We ran DFT-r2SCAN on CuAu6Ge (I4/mmm) and found that its theoretical band gap with spin-orbit coupling is 0.00 eV.
When Er<sub>3</sub>Ir<sub>3</sub>Ga<sub>8</sub> (Immm) is calculated with DFT-r2SCAN (remark: 4f levels left out), the theoretical band gap with spin-orbit coupling is 0.00 eV.
We ran DFT-r2SCAN on Pt<sub>3</sub>Sb<sub>2</sub> (P-3m1) and found that its theoretical band gap with spin-orbit coupling is 0.00 eV.
When TaCoRuAl (F-43m) is calculated with DFT-r2SCAN, the theoretical band gap with spin-orbit coupling is 0.00 eV.
When Y<sub>2</sub>NiAu (P2<sub>1</sub>/m) is calculated with DFT-r2SCAN, the theoretical band gap with spin-orbit coupling is 0.00 eV.
We ran r2SCAN+rVV10 on K<sub>2</sub>InSb (Pbcm) and found that its theoretical band gap with spin-orbit coupling is 0.00 eV.
We ran DFT-r2SCAN on Mg<sub>2</sub>IrPt (P4/mmm) and found that its theoretical band gap with spin-orbit coupling is 0.00 eV.
When K<sub>2</sub>RuOsP<sub>2</sub> (P-4m2) is calculated with DFT-HSE06, the theoretical band gap with spin-orbit coupling is 0.00 eV.
When HfNi<sub>2</sub>ZnSb<sub>2</sub> (I-42d) is calculated with DFT-HSE06, the theoretical band gap with spin-orbit coupling is 0.00 eV.
When Au2GaAl (R3m) is calculated with DFT-r2SCAN, the theoretical band gap with spin-orbit coupling is 0.00 eV.
When HfGa<sub>2</sub>Al<sub>6</sub> (C2/m) is calculated with DFT-r2SCAN, the theoretical band gap with spin-orbit coupling is 0.00 eV.
When Ta<sub>2</sub>Te<sub>3</sub> (P2<sub>1</sub>/m) is calculated with DFT-HSE06, the theoretical band gap with spin-orbit coupling is 0.00 eV.
When RbCoOsP<sub>2</sub> (I-4m2) is calculated with DFT-HSE06, the theoretical band gap with spin-orbit coupling is 0.00 eV.
When La<sub>4</sub>SbAs<sub>3</sub> (Pmmm) is calculated with DFT-HSE06, the theoretical band gap with spin-orbit coupling is 0.00 eV.
When Sr<sub>3</sub>Pt<sub>2</sub>In<sub>3</sub> (C2/m) is calculated with DFT-r2SCAN, the theoretical band gap with spin-orbit coupling is 0.00 eV.
When Pt<sub>9</sub>ZnSn<sub>2</sub> (P4/mmm) is calculated with DFT-r2SCAN, the theoretical band gap with spin-orbit coupling is 0.00 eV.
We ran DFT-r2SCAN on YPt3P (I4mm) and found that its theoretical band gap with spin-orbit coupling is 0.00 eV.
When Ca<sub>3</sub>Au<sub>2</sub>Zn<sub>2</sub>As<sub>4</sub> (P-3m1) is calculated with DFT-HSE06, the theoretical band gap with spin-orbit coupling is 0.00 eV.
We ran DFT-r2SCAN on K<sub>3</sub>ScOs<sub>2</sub>O<sub>9</sub> (P-3m1) and found that its theoretical band gap with spin-orbit coupling is 0.00 eV.
When ZrZnSb2 (P4/mmm) is calculated with DFT-HSE06, the theoretical band gap with spin-orbit coupling is 0.00 eV.
When NaTlPb<sub>2</sub>Se<sub>4</sub> (P2/m) is calculated with DFT-HSE06, the theoretical band gap with spin-orbit coupling is 0.00 eV.
We ran DFT-r2SCAN on Cs<sub>2</sub>Au<sub>2</sub>Tl<sub>2</sub>O (C2/m) and found that its theoretical band gap with spin-orbit coupling is 0.00 eV.
We ran DFT-HSE06 on Zr2AuSb3 (P-4m2) and found that its theoretical band gap with spin-orbit coupling is 0.00 eV.
When K<sub>2</sub>HgZnAs<sub>2</sub> (P-6m2) is calculated with DFT-HSE06, the theoretical band gap with spin-orbit coupling is 0.28 eV.